First-principles data

crystal & system & theory & remark & calculated mean energy of the lowest impurity band in the gap (above the valence band edge) [eV] & calculated bottom of the lowest impurity band in the gap (above the valence band edge) [eV] & calculated top of the lowest impurity band in the gap (above the valence band edge) [eV] & filling of the lowest impurity band in the gap [%] & share on Sn of the lowest impurity band in the gap [%] & share on Sn's neighbors of the lowest impurity band in the gap [%] \\
\hline
orthorhombic Pmc2₁ MgZnO2 with Sn at 2.6×10²¹ cm⁻³ on 12.5% of Mg sites & chemically ordered alloy, periodic neutral impurities, r2SCAN lattice of the undoped host, spin-orbit coupling neglected & LAK on r²SCAN geometries & not checked against measurements; the host is distorted throughout the cell & 0.15 & 0.06 & 0.24 & 100 & 0.0 & 22 \\